Task: estimate the r2SCAN result for cubic BN (F-43m) with C on 6.25% of the N sites (5.3×10²¹ cm⁻³) (periodic array of neutral dopants, at the undoped r2SCAN lattice, no spin-orbit coupling) (remark: not checked against measurements).
Answer: C p level centre in the valence band, measured from the valence-band maximum -1.35 eV, bottom of the C p level in the valence band (above the valence band edge) -1.55 eV, top of the carbon p level in the valence band, referenced to the valence band top -1.17 eV, C p level filling (valence band) 100 % and share on C of the C p level in the valence band 29 %